* BaZrGe2O7 (C2), at 600 K: r2SCAN meta-GGA heat-carrier mean free path (median) 5.9 nm, median group velocity v_g of the heat carriers 2.7 km/s, median phonon lifetime (heat-carrying modes) 2.0 ps
* SrCoOSe (No. 186), at 600 K: r2SCAN meta-GGA heat-carrier mean free path (median) 12 nm, median group velocity v_g of the heat carriers 2.2 km/s, median phonon lifetime (heat-carrying modes) 5.1 ps